compound & system & functional & remark & result \\
\hline
a free-standing (110) film of 8 cation layers cut from polar orthorhombic (Pca21) Hf0.5Zr0.5O2 & polar axis c, Hf and Zr in alternate planes, with 1 NH3 taken up on each face per 37 Å² cell & r²SCAN+rVV10 & not checked against measurements & mean bond length of NH2 bound to 2 cations (at the surface) 2.33 Å; mean Bader charge of NH2 bound to 2 cations (at the surface) -0.62 e; mean bond length of O bound to 3 cations (at the surface) 2.10 Å; mean Bader charge of O bound to 3 cations (at the surface) -1.31 e; mean bond length of OH bound to 1 cation (at the surface) 1.96 Å; mean Bader charge of OH bound to 1 cation (at the surface) -0.67 e \\
freestanding (001)-oriented monoclinic HfO$_{2}$ (P21/c) thin film with a thickness of 6 cation layers & 2 NH$_{3}$ adsorbed on each surface per 26 Å² cell & r²SCAN+rVV10 & not checked against measurements & mean bond length of NH2 bound to 2 cations (at the surface) 2.27 Å; mean Bader charge of NH2 bound to 2 cations (at the surface) -0.62 e; mean bond length of NH3 bound to 1 cation (at the surface) 2.43 Å; mean Bader charge of NH3 bound to 1 cation (at the surface) 0.04 e; mean bond length of O bound to 2 cations (at the surface) 2.04 Å; mean Bader charge of O bound to 2 cations (at the surface) -1.29 e \\